Task: estimate the r²SCAN + one-dimensional multiphonon theory with HSE06 coupling result for interstitial Ir in 4H-SiC in P63mc (net spin 0 μB at charge +3 and 1 μB at charge +2) (remark: one charge is never the lowest (negative U); the carrier changes its orbital on the way; the repulsion is overstated; such values missed their lab check badly, and real capture can be far faster).
Answer: σp (direct multiphonon, 300 K, q = +2) 1.6e-21 cm²

Task: estimate the rev-vdW-DF2 result for Ir(hfac) adsorbed on Ir(111) (hfac: hexafluoroacetylacetonate) (remark: this method missed its lab check).
Answer: E_form (ref. Ir(s), H2O(g), CH4(g), HF(g), H2(g)) 9.93 eV

Task: estimate the rev-vdW-DF2//r²SCAN+rVV10 result for Zr(NMe2)4 adsorbed on amorphous Al2O3 with 7.2 OH per nm² (coverage 0.45 per nm², intact) (remark: not checked against measurements; one small patch, and a learned potential made the glass; the surface is metastable, as it has a lower form; at best metastable, as a reacted form is lower in r2SCAN+rVV10).
Answer: E_slab+ads − E_slab − E_ads,free -1.79 eV

Q: What does r²SCAN molecular dynamics give for one impact of a neutral 15 eV Ar atom on amorphous SiO2 with 1.4 free OH per nm² (incident along the normal, aimed at a point 0.1 Å from the highest Si atom, on a line that passes 1.28 Å from O at the top and 1.96 Å from H 0.1 Å above the top, slab at 0 K, depths below the host's highest atom, negative above it) (remark: one trajectory, not a mean; a learned potential made the glass)?
A: The Ek(slab) after 64.3 fs is 6.50 eV, the Ek(slab) after 82.3 fs is 6.11 eV, the Ek(slab) after 100.3 fs is 5.40 eV, the Ek(slab) after 118.3 fs is 6.12 eV and the Ek(slab) after 158.8 fs is 4.60 eV.

Q: What does ωB97M-V//ωB97X-D3(BJ) give for the gas-phase ion-pair formation e⁻ + Mo(CO)(PMe3) → Mo(CO)⁻ + PMe3⁺ + e⁻ (remark: not checked against measurements; a ground state's spin is unsure; spin-contaminated)?
A: The thermochemical threshold at 0 K is 8.43 eV.

Q: What does r²SCAN+rVV10 give for Ca-doped tetragonal (P42/nmc) Hf0.5Zr0.5O2 with Ca on 3.12% of cation sites and compensating vacancies on 1.56% of O sites (-1% biaxial strain relative to the polar phase's (111) plane, lowest-energy orientation for this phase, one Zr16Hf15CaO63 SQS cell) (remark: not checked against measurements; the tetragonal cell is distorted, and is tetragonal only on average)?
A: The tr(ε∞)/3 is 4.86.

Q: What does RPBE//rev-vdW-DF2 give for SiI2N(CH3)2(ads) → SiIN(CH3)2(ads) + I(ads) on Si-terminated tetragonal WSi2(112)?
A: The activation energy from the adsorbed reactant is 0.05 eV.

Task: estimate the r²SCAN+rVV10 result for a gain peak (mostly the umbrella of CH3 bonded to Si) in the infrared difference spectrum (after less before, reacting groups only, field normal to the surface, 20 cm-1 line width) of the step N-H* + SiMe3(NMe2) → N-SiMe3* + HNMe2 on AlN(10-10) fully covered with Al–NH2 and N–H groups (one adsorbate per top-layer Al or N) (0.9 nm² surface cell) (remark: the product may have lower forms).
Answer: harmonic frequency 1262 cm⁻¹

Q: What does DD-PBE0 give for an O vacancy in amorphous In-Ga oxide (In:Ga = 1:5) (180-atom sample no. 6) (remark: a learned potential made the glass; not checked against measurements; corrected for the glass's own relaxation)?
A: The migration energy for long-range transport measured from the global-minimum site, charge state +2 is 1.95 eV.

Q: What does r²SCAN+rVV10 give for coherently strained Zn on V(110) (θ = 1 ML) (remark: the slab's magnetism may be an artefact)?
A: The workfunction is 5.03 eV, the shortest adlayer–V(substrate) interatomic distance, first adlayer is 2.65 Å, the Bader atomic charge averaged over the first layer is -0.22 e and the abs(ms) per atom in the topmost layer, Hirshfeld partitioning is 0.02 Bohr magnetons.

Task: estimate the binary-encounter-Bethe (BEB) theory on Hartree-Fock orbitals with an ωB97M-V threshold result for gaseous SiF3I (name: trifluoroiodosilane) (remark: not checked against measurements).
Answer: maximum total electron ionization cross section σ_max 9.19 Å² and electron energy at the ionization cross section maximum 82 eV

Task: estimate the ωB97M-V//r²SCAN+rVV10 result for C2H2 adsorbate on dimerized Si0.5Ge0.5(100), 2×1 reconstruction, every dimer atom carrying exactly one H (undissociated, 0.82 molecules/nm²) (remark: not checked against measurements; one random arrangement of the alloy; at best metastable, as a reacted form is lower in r2SCAN+rVV10).
Answer: E_slab+ads − E_slab − E_ads,free -0.18 eV

Q: What does PBEsol ΔSCF on r²SCAN+rVV10 geometries give for a B atom (in B2H5; bonded to 4 H and B) of the adsorbed product of the step Si-H* + B2H6 → Si-B2H5* + H2 on H-covered Si(100)-p(2×1) with all dimers doubly occupied (one H per dimer Si) (0.85 nm⁻² coverage) (remark: its lab check passed, but had no case like this; the product may have lower forms; less sure, as electrons probably drifted into a level that the hole pulls down)?
A: The EB(B 1s) (adsorbate-free surface E_vac = 0, calibrated to one experimental line) is 194.81 eV.

Q: What does r²SCAN give for an In atom (bonded to 6 O; 3.99 Å from the defect) at an O vacancy holding one H (charge +1; as H on metal; the missing O was bonded to 3 In and 1 Zn; nearest metals In at 2.0 Å, In at 2.2 Å, Zn at 2.3 Å, In at 2.4 Å and Zn at 3.2 Å) in amorphous In-Ga-Zn oxide (In:Ga:Zn = 4:1:1) (remark: not checked against measurements; a learned potential made the glass; without the cell's charged background, about 0.2 eV higher per unit of positive charge; with the core hole its sign may differ)?
A: The ΔEB(In 1s, initial state) with respect to the pristine-film In average is -0.06 eV and the initial-state ΔBE(In 1s) vs. the same atom without the defect is 0.09 eV.

Task: estimate the rev-vdW-DF2 result for the dissociation of adsorbed RuF into adsorbed Ru and F on Ru(0001) with 11.8 preadsorbed O atoms per nm² (supercell area of 1.02 nm²) (remark: this method missed its lab check on clean surfaces' barriers; the products may have a lower form, or attract; the top lies below the separated reactants or products).
Answer: reverse activation barrier from the separately adsorbed products -0.12 eV

Task: estimate the HSE result for the H interstitial in sphalerite (zinc sulphide) (at the energy minimum of the migration path) (remark: not checked against measurements).
Answer: lowest principal value of the elastic dipole tensor for q = -1, EF = E_VBM (positive = expansive) 0.5 eV, intermediate principal value of the force dipole tensor (elastic dipole, positive for dilation of the crystal) in the -1 charge state, EF at the valence band top 1.9 eV and maximum principal elastic dipole, charge -1, EF − E_VBM = 0 (positive for expansion) 2.9 eV

Task: estimate the HSE06 ΔSCF on r²SCAN geometries result for N on P's site in zinc-blende GaP in F-43m (charge 0, atom: P with 4 Ga at 2.36 Å, 5.4 Å from the defect) (remark: such values missed their lab check, which had only other elements).
Answer: ΔEB(P 2p) relative to the perfect crystal -0.05 eV

Q: What does r²SCAN with a full core hole give for an O atom (neighbours In at 2.13 Å (which has 6 O), In at 2.15 Å (5 O), In at 2.18 Å (6 O), In at 2.43 Å (5 O); 3.04 Å from the defect) at an O vacancy (charge +2; the missing O was bonded to 3 In; nearest metals In at 2.1 Å, In at 2.5 Å, In at 3.3 Å, In at 3.4 Å and In at 3.5 Å) in amorphous In2O3 (1 eV broadening, energy scale calibrated to ZnO's measured peak) (remark: such values missed their lab check; a learned potential made the glass; includes a lasting rearrangement of the glass)?
A: The O K-edge XANES onset energy at σ = 0.25 Mb is 530.91 eV, the O K-edge XAS centroid (528–548 eV) is 538.14 eV, the energy position of peak 1 of 3 in the O K-edge X-ray absorption near-edge structure is 533.2 eV, the hν at the 2nd of 3 O K-edge absorption maxima is 538.1 eV and the hν at O K-edge XAS peak 3 of 3 is 546.6 eV.

Q: What does r²SCAN+rVV10 give for a single Cu adatom at a close-packed step of Ag(100) (remark: this method missed its lab check on barriers)?
A: The Ed on the upper terrace (hop mechanism) is 0.672 eV, the Ed for hopping along the lower side of the step edge is 0.440 eV, the step-down diffusion barrier via the hopping mechanism, relative to the upper-edge site is 0.871 eV, the Ehrlich–Schwoebel barrier for hopping (step-descent saddle energy minus terrace saddle energy) is 0.252 eV, the step-down diffusion barrier via atomic exchange, relative to the upper-edge site is 0.346 eV and the Ehrlich–Schwoebel barrier for exchange (step-descent saddle energy minus terrace saddle energy) is -0.273 eV.

Task: estimate the r²SCAN+rVV10 result for an In atom (bonded to 5 C) of gaseous (cyclopentadienyl)indium (InCp) (isolated molecule).
Answer: length of the In–C bond 2.61 Å

Task: estimate the PBE0-D3(BJ)/SMD//B3LYP-D4 with no outer waters result for the reaction [Zn(H2O)6]²⁺ + HPO4²⁻ ⇌ [Zn(HPO4)(H2O)5] + H2O in aqueous solution (ligand, in any protonation state: phosphate) (remark: the same calculation in ωB97M-V/SMD missed its lab check; the method's mean absolute error on like measurements is 8.8 log units).
Answer: log10 K_assoc at T = 25 °C 13.7

Task: estimate the rev-vdW-DF2//r²SCAN+rVV10 result for HfCl4 adsorbed on a full inhibitor layer of acetylacetone (enol) (bound by Hacac → C5H7O2* + ½ H2; 2.7 per nm²) on bare (111) face of copper (surface cell area 1.48 nm²) (remark: not checked against measurements; the inhibitors move aside, over an unknown barrier).
Answer: E_ads of the molecule (negative = bound) -1.73 eV

Task: estimate the PW6B95-D3(BJ)//ωB97X-D3(BJ) result for the gas-phase addition of SiH2Cl2 to MoOF4 to form Mo(SiH2ClO)ClF4 (remark: not checked against measurements).
Answer: enthalpic barrier at 298 K from infinitely separated reactants along the singlet reaction path 104.3 kJ mol⁻¹

Q: What does r²SCAN give for the 12 O atoms (those within 4 Å of the defect) at an O vacancy (charge 0; the missing O was bonded to 1 In and 3 Zn; nearest metals In at 1.5 Å, Zn at 1.8 Å, Zn at 1.9 Å, Zn at 2.6 Å and Zn at 3.0 Å) in a-InGaZnO (In:Ga:Zn = 5:1:6) (remark: not checked against measurements; a learned potential made the glass)?
A: The mean initial-state chemical shift in O 1s binding energy with respect to the same sites in the defect-free host is 0.03 eV.